Calculated properties

compound & space group & functional & result \\
\hline
Ti2NbAl5 & No. 47 & SCAN & cell volume per atom 15.9 A^3/atom \\
HfTeH2 & No. 160 & PBEsol0 & calculated smallest direct gap 1.847 eV \\